Calculated properties

formula; space group; case; method; result; experiment
type-d potassium trifluorocuprate(II); -; -; PBEsol+DMFT at 600 K, paramagnetic; "largest unscreened (instantaneous) local moment along one axis within DMFT 0.98 Bohr magnetons; largest dynamically screened local magnetic moment along a single axis in the paramagnetic phase (DMFT) 1.0 Bohr magnetons"; -
tetragonal InO4Os; No. 109; species: O2; r2SCAN meta-GGA; "O2 release energy 2.66 eV per molecule; first-stage gravimetric O2 release capacity 2.2 %"; -
tetragonal CdRuSc2; No. 123; -; r2SCAN meta-GGA; K_0 94 GPa; -
cubic Cu2GaLi; No. 225; -; r2SCAN meta-GGA; net spin moment 0.00 Bohr magnetons per atom; -
cubic H3KNi; No. 221; -; r2SCAN linear response; "linear-response magnon bandwidth W 412 meV; Curie-Weiss temperature from linear response -1141 K; spin-wave velocity (linear response) 138.4 km/s"; -
monoclinic AsBiSnTe; No. 11; -; rev-vdW-DF2; calculated bandgap energy 0.00 eV; -
NaAlS2; I-42d; -; HISS; "calculated electronic band gap at the HISS level 5.37 eV; calculated excess of the smallest direct bandgap over the fundamental bandgap at the HISS level 0.00 eV"; -
TlCu4Se3; P4/mmm; -; r2SCAN+rVV10; "density 7.62 g/cc; E_hull (compound itself excluded from the hull) 20 meV/atom; E_coh per atom 3.61 eV per atom; D(E_F) 0.33 per eV per atom"; -
hexagonal BCoTi; No. 189; -; DFT (PBEsol); ΔH_f -0.78 eV per atom; -
Mg2NCl; P3m1; -; HSE06 hybrid DFT; calculated smallest valence-to-conduction band separation at the same k-point 3.01 eV; -
tetragonal CoIrO4; No. 113; -; DFT (PBE); "largest atomic magnetic moment 0.09 Bohr magnetons; μ_0M 0.03 T; absolute DOS spin polarization at E_F 1 %; FM stabilisation energy against the most favourable competing order 0.0 meV per magnetic atom"; -
hexagonal LaI3 (lanthanum(III) iodide); No. 189; -; r2SCAN meta-GGA; ΔH_f -1.75 eV per atom; LaI3 (α): formation enthalpy -167.4 kcal/mol (298 K)